Simulation summary

crystal  space group  functional  result
orthorhombic V5GaC2  #71  r²SCAN  average Bader volume of V 10.1 Å³; average Bader volume of Ga 17.4 Å³; average Bader volume of C 11.2 Å³
orthorhombic La3Zn2Si3  #63  r²SCAN  n(Si 3p) per atom summed over filled states 3.2; occupied Si 3p band center relative to the Fermi level -2.49 eV
monoclinic Pr2Cu2Cd  #12  r²SCAN  resistivity–mean free path product along the worst axis 17.7 ×10⁻¹⁶ Ω m²
tetragonal Ta3PdCu  #107  r²SCAN  Fermi-level density of states g(EF) in the presence of SOC 0.57 per eV per atom
MnAu3  I4/mmm  r²SCAN  ε1 at 633 nm -6.3; imaginary permittivity ε″ at 633 nm 17
BaTiNiP2  I-4m2  r²SCAN  nearest-neighbour bond length d(Ni–P) 2.37 Å; nearest-neighbour bond length d(Ti–P) 2.37 Å; nearest-neighbour bond length d(Ba–P) 3.39 Å
orthorhombic La3ScS6  #58  r²SCAN  heat of formation -2.45 eV per atom
orthorhombic zirconium digermanide  #70  r²SCAN  average Bader volume of Zr 14.6 Å³; average Bader volume of Ge 19.8 Å³
Sr2ZnRhO6  P21/c  r²SCAN  ⟨μ_spin(Rh)⟩ including induced moments 2.9 μ_B
triclinic C28H26CuN4O6  #2  r²SCAN+rVV10  volume per atom 9.2 Å3/atom
monoclinic Y3Fe2Si4  #12  r²SCAN  total magnetic moment per atom 0.00 μB/atom
rhombohedral Cu2AuSn4  #166  r²SCAN  reflectance trough wavelength 750 nm; R_min at the reflectivity dip 75 %